First-principles data

Q: What does r²SCAN+rVV10 give for GaN(10-10) bearing one F on each top Ga and one H on each top N, with 3.0 × 10¹⁴ N cm⁻² replaced by 3 F each (0.99 nm² supercell) (remark: a rebuilt layer, which a real surface needn't reach; from a provisional projection)?
A: The initial mean ICOHP of intact Ga–N backbonds, surface Ga later bonded to 1 added F is -5.65 eV and the ICOHP_avg,after of retained Ga–N back bonds for surface Ga coordinated by 1 added F is -5.74 eV.